MgYCo2Cu2 (Imm2) by DFT-LDA (remark: doubtful: it includes the strain energy of another functional's geometry) → energy of mixing from MgYCu4 and MgYCo4 in the F-43m structure 26.59 meV/atom